{"compound": "lithium zinc germanate", "space_group": "No. 12", "method": "MACE-MPA-0 (machine-learned potential)", "energy of formation [eV per atom]": -1.88}
{"compound": "Mg3AlBS6", "space_group": "No. 31", "method": "PET-MAD-S 1.6 (machine-learned potential)", "energy of formation [eV per atom]": -1.32}
{"compound": "palladium monosilicide", "space_group": "No. 129", "method": "PBE", "energy of formation [eV per atom]": -0.49, "observed": "PdSi (Pnma): formation enthalpy = -54 kJ/mol"}
{"compound": "Hf3AlC", "space_group": "No. 63", "method": "r2SCAN", "energy of formation [eV per atom]": -0.72}
{"compound": "rhombohedral lanthanum gallate", "method": "PBEsol", "energy of formation [eV per atom]": -2.81}
{"compound": "CaBe2CS", "space_group": "No. 156", "method": "PET-OMat-S (machine-learned potential)", "energy of formation [eV per atom]": -0.55}
{"compound": "rock-salt lanthanum monoselenide", "method": "MACE-MPA-0 (machine-learned potential)", "energy of formation [eV per atom]": -2.01, "observed": "formation enthalpy = -398.5 kJ/mol (298.15 K, derived from measured atomisation enthalpy, Knudsen effusion mass spectrometry)"}
{"compound": "Co4Cu5Si3", "space_group": "P-43m", "method": "PBE", "energy of formation [eV per atom]": 0.17}